Calculated properties

Task: estimate the HSE06 on r²SCAN+rVV10 geometries result for wurtzite GaN with 16.7% Mg and 16.7% Hf on the cation sublattice (unstressed, one Ga$_{32}$Mg$_{8}$Hf$_{8}$N$_{48}$ SQS, uniform polarity inversion across the flat-layer hexagonal state).
Answer: calculated bandgap energy (at the transition state) 2.58 eV